Simulation summary

When monoclinic IrInO4 (space group P2/c) is calculated with DFT-PBEsol, the DOS within ~0.4 eV of EF is 0.711 states/eV per atom.
When Ti2Ni2AlBi (space group I-42d) is calculated with DFT-HSE06, the average electron effective mass is 0.55 m0.
When a 2D sheet of rhombohedral Sb2SSe2 (space group R3m) (layer count 3) is calculated with HSE06+D3, the mean NN distance is 2.763 Å, the z_max − z_min of the atomic positions is 26.07 Å and the mean spacing of neighbouring layers is 9.681 Å.
We ran DFT-r2SCAN on Pb substituting for In in Zr2InSn (space group P4/mmm) (1 in 8) and found that its DOS within ~0.4 eV of EF is 0.503 states/eV per atom.
When the (100) surface of LaZnAs2 (space group P4/nmm) (8.1 Å film) is calculated with DFT-PBEsol, the DOS within ~0.2 eV of EF is 0.216 states/eV per atom.
When hexagonal EuHg3 (space group P6_3/mmc) is calculated with DFT-r2SCAN (remark: not the ground state; without LO-TO splitting), the ω_max(Γ) is 103 cm^-1.
When Ta4NbW3Ir2 (space group Amm2) is calculated with DFT-r2SCAN, the formation energy from the elements is -0.28 eV per atom.
We ran DFT-HSE06 on C substituting for N in W2N (space group P63/mmc) (1 in 8) and found that its substitution energy E_sub is 0.55 eV.
When tetragonal HfZrAg (space group P4/nmm) is calculated with DFT-HSE06, the DOS within ~0.2 eV of EF is 0.792 states/eV per atom.
When a neutral vacant barium site (next to 9 Ba, 1 In and 3 Mg) in orthorhombic Ba6Mg2In (space group Fmmm) (27-atom supercell) is calculated with DFT-HSE06, the DOS within ~0.4 eV of EF is 0.913 states/eV per atom.
We ran DFT-r2SCAN on a neutral vacant selenium site in rhombohedral Ti3PtSe6 (space group R-3) (30-atom supercell) and found that its average nearest-neighbor outward relaxation at the defect site is 0.170 Å and its maximum host-atom displacement is 0.435 Å.
When a (010) slab of orthorhombic BaBi2O6 (space group Fddd) (film thickness 4.0 Å) is calculated with DFT-HSE06, the surface energy γ is 0.65 J/m².